Within a tunnelling model on r2SCAN (VASP, relaxed, force limit: 0.01), substitutional As on Si site 1 of plane 2, with 4 Si nearest neighbors, in sample 15 of an amorphous Ti0.50Si0.50 contact to Si is found to have a log10 of the specific contact resistance in Ω cm² of -9.32.
S migration along Si²⁺–O–Si³⁺ at the Si(111)/SiO2 interface (model A, across site 12, Si–O–Si angle 135°) was studied in HSE, where its formation energy with the atom's chemical potential taken in crystalline Si equals 0.862 eV, its final-state energy relative to the initial state of the hop equals 0.238 eV and its migration barrier height ΔEm equals 0.997 eV.
Within OrbMol (a learned potential, on PBE0 structures), free H2FSi-OSiF3 is found to have a Si-O bond energy of 6.223 eV and a reaction energy with an F atom of -0.384 eV.
oxygen on K(110) at +1% strain was studied in PET-MAD (a learned potential), where its adsorption energy E_ads of O at 1/4 monolayer equals -3.87 eV, its differential O chemisorption energy (1/4 → 1/2 ML) equals -3.47 eV, its differential O adsorption energy from 1/2 to 1 ML equals -3.25 eV and its vertical vibrational frequency of oxygen at a coverage of 1/4 monolayer equals 265 cm⁻¹.
the insertion of AlF into ClH2Si-F was studied in ωB97M-V (PySCF), where its insertion activation energy ΔE‡ equals 84.13 kJ/mol and its energy of reaction equals -73.33 kJ/mol.
Within kinetic Monte Carlo on the mean of r2SCAN and BEEF-vdW, oxygen on a monolayer of Rh on Ir(111), after 30 L of O2 at 200 K is found to have a θO of 0.48 ML.
a (11-21) grain boundary in Ru with O in hole 3 was studied in LDA (SIESTA, unrelaxed, minimal basis), where its area-specific resistance equals 0.3541 fΩ m².
the W Σ13(510) GB with two B interstitials (sites 1 and 3) was studied in LDA (VASP, on a learned potential's structure, mesh ang: 48), where its mean segregation energy ΔE_seg per point defect equals -3.27 eV.
Within a tunnelling model on r2SCAN (VASP, relaxed, force limit: 0.01), Al for Ge in plane 5 (site 3, with 3 Ge and 1 Si as neighbours) at a contact of amorphous Ti0.50(Si,Ge)0.50 on Si0.5Ge0.5, sample 9 is found to have a log10 of the specific contact resistance in Ω cm² of -9.43.
Within r²SCAN, the S_Si defect with 3 Ti and 2 Si in its coordination shell at site 5 in plane 1 of the Si/a-Ti0.50Si0.50 junction (wide sample 4) is found to have a dopant-induced volume change ΔV of 15.3 Å3, an energy change remaining after removal of the dopant of -4e-05 eV and an absolute value of the volume change that persists after the dopant is removed of 0.25 Å3.
a single Be hop via Si⁰-Si²⁺-O (q = +1, Si(001)/SiO2 interface, model A, entry no. 30, r(Si-Si) = 2.39 Å, θ(Si-O-Si) = 141°) was studied in r2SCAN (CP2K, relaxed), where its final-state energy relative to the initial state of the hop equals -0.776 eV and its migration barrier height ΔEm equals 0.392 eV.
a (10-14) grain boundary in Ru with C in hole 1 and C in hole 3 and S for its tight atom was studied in PET-MAD (a learned potential), where its mean segregation energy ΔE_seg per point defect equals -1.15 eV, its grain boundary energy (GBE) equals -0.435 J/m² and its grain boundary expansion equals 0.761 Å.
Within PET-MAD (a learned potential), Si hopping along O-Si⁴⁺-O in amorphous SiO2, model E (around 32: Si-O-Si 120° and 133°) at +1.0% strain is found to have a final-state energy relative to the initial state of the hop of 0.432 eV and a migration barrier height ΔEm of 1.16 eV.
Within BEEF-vdW (VASP), oxygen on a monolayer of Rh on Ru(0001), after 30 L of O2 at 200 K is found to have a differential O adsorption energy at the final coverage of -1.59 eV and an average O adsorption energy of -1.64 eV.
O hopping along Si⁴⁺-O-Si⁴⁺ in amorphous SiO2, model D (across 40: Si-O-Si 142°) was studied in HSE, where its final-state energy relative to the initial state of the hop equals 0.000490 eV and its migration barrier height ΔEm equals 1.65 eV.
Within PET-MAD (a learned potential), the Cu Σ19(116) GB with C segregated interstitially to sites 1 and 2 and substitutionally to the large-volume site is found to have a mean segregation energy ΔE_seg per point defect of -0.847 eV, a grain boundary energy (GBE) of -0.249 J/m² and a grain boundary expansion of 0.683 Å.
Within a tunnelling model on r2SCAN (VASP, relaxed), substitutional B on Si site 4 (1 Ti and 4 Si neighbors) in layer 2 of the a-Ti0.50Si0.50/Si interface (sample 7) is found to have a log10 of the specific contact resistance in Ω cm² of -9.08.
Within PET-MAD (a learned potential), a Σ11(113) GB in Ir with interstitial P at site 1 is found to have a mean segregation energy ΔE_seg per point defect of -0.741 eV, a grain boundary energy (GBE) of -0.509 J/m² and a grain boundary expansion of 0.948 Å.
Within r2SCAN (VASP, relaxed, datasets: semicore), the Ga-doped Si0.5Ge0.5/a-Ti0.50(Si,Ge)0.50 junction (wide sample 9, dopant on Si site 2 in plane 1, next to 1 Ti + 1 Ge + 3 Si) is found to have an energy change on segregation from the bulk of -0.49 eV, a change in electron Schottky barrier height of 0.0429 eV and a dopant-induced volume change ΔV of 0.695 Å3.
Cu Σ3(110) twist GB + S_Cu (large-volume site) was studied in LDA (CP2K, unrelaxed, minimal basis), where its area-specific resistance equals 0.5438 fΩ m².
the B-doped Rh Σ11(113) GB (tight substitutional site) was studied in r²SCAN, where its mean segregation energy ΔE_seg per point defect equals -0.39 eV, its grain boundary energy (GBE) equals -0.0194 J/m² and its grain boundary expansion equals 0.659 Å.
a Σ13(134) grain boundary in Ir with S for its roomy atom and Si for its tight atom was studied in PET-MAD (a learned potential), where its mean segregation energy ΔE_seg per point defect equals -0.867 eV, its grain boundary energy (GBE) equals 0.953 J/m² and its grain boundary expansion equals 1.14 Å.
Within r2SCAN (VASP, relaxed), the selenium atom replacing silicon at site 5 of layer 1, next to 4 Ti and 2 Si atoms, in wide sample 4 of an amorphous Ti0.50(Si,Ge)0.50 contact to Si0.5Ge0.5 is found to have an energy change on segregation from the bulk of -1.70 eV, a change in electron Schottky barrier height of 0.0208 eV and a dopant-induced volume change ΔV of 8.79 Å3.
a 3-fold supercell of the (10-11) ruthenium grain boundary with carbon occupying interstice 1 was studied in r²SCAN, where its mean segregation energy ΔE_seg per point defect equals -0.51 eV, its grain boundary energy (GBE) equals 0.363 J/m², its grain boundary expansion equals 0.183 Å and its area-specific resistance equals 0.4658 fΩ m².